Calculated properties

complex formation step Co(C2H3O2)2(H2O)4 + C2H3O2⁻ ⇄ Co(C2H3O2)3(H2O)3⁻ + H2O in aqueous medium, ligand, in any protonation state: acetate; ωB97M-V/C-PCM//B3LYP-D4 with no outer waters (remark: the same calculation in ωB97M-V/SMD missed its lab check); log10 of the binding constant at 25 °C: 6.7
the aqueous equilibrium [Ge(H2O)4]²⁺ + C4H4O6²⁻ ⇌ [Ge(C4H4O6)(H2O)] + 3 H2O, ligand, in any protonation state: L-tartrate; ωB97M-V/SMD//B3LYP-D4 with no outer waters (remark: this method missed its lab check; the method's mean absolute error on like measurements is 9.3 log units); log10 of the binding constant at 25 °C: 26.7; standard Gibbs energy of reaction at 25 °C: -152.6 kJ/mol